DFT results

r²SCAN+rVV10 gives the reaction C4H9S* → C4H8 + SH* at a full inhibitor layer of butanethiol (bound by BuSH + OH* → C4H9S* + H2O; 5.5 per nm²) on hydroxyl-covered wurtzite ZnO(0001) (bridging OH coverage 5.6 nm⁻²) (slab cell with a surface area of 1.44 nm²) (remark: the polar slab has an unscreened field) a length of the new H-S bond in the product of 1.35 Å.
r²SCAN+rVV10 gives the reaction C2H5S* → C2H4 + SH* at a full inhibitor layer of diethyl sulfide (bound by Et2S → C2H5S* + C2H5*; 2.5 per nm²) on bare Ru(0001) (1.57 nm² cell) (remark: the reference surface relaxed to a lower form) a length of the new H-S bond in the product of 1.38 Å.
r²SCAN+rVV10 gives the reaction C4H9S* → C4H8 + SH* at a full inhibitor layer of butanethiol (bound by BuSH → C4H9S* + H*; 5.1 per nm²) on clean C54-TiSi2(001) (slab cell with a surface area of 1.57 nm²) (remark: the slab has a lower form) a length of the new H-S bond in the product of 1.36 Å.